## bare monoclinic HfO2(001), surface Hf atom (bonded to 6 O, and to F of the adsorbate; 1.1 Å below the adsorbate-free surface's top heavy atom) beside reacted BF3 (split into BF2 (on Hf and O) and F (on Hf)), coverage 0.95 per nm²
r²SCAN ΔSCF on r²SCAN+rVV10 geometries results
remark: its lab check passed, but had no case like this; the surface is metastable, as it has a lower form; other products may be lower; less sure for a transition metal in a compound
Hf 4f7/2 CLS relative to the substrate component: 0.02 eV
initial-state contribution to the Hf 4f7/2 core-level shift relative to the substrate peak: -0.17 eV
final-state contribution to the Hf 4f7/2 core-level shift relative to the substrate peak: 0.19 eV

## hydroxylated bixbyite In2O3(111) surface with 3.4 bridging OH groups per nm², Hf atom (in C8H25HfN4; bonded to 4 N, and to 2 O of the surface) of reacted Hf(NMe2)4 (turned into C8H25HfN4 (with H from the slab, on In and O)), coverage 0.56 × 10¹⁴ cm⁻²
PBEsol ΔSCF on r²SCAN+rVV10 geometries results
remark: not checked against measurements; other products may be lower; less sure for a transition metal in a compound
Hf 4f7/2 binding energy shift relative to Hf bonded to 4 N in gas-phase Hf(NMe2)4: -0.20 eV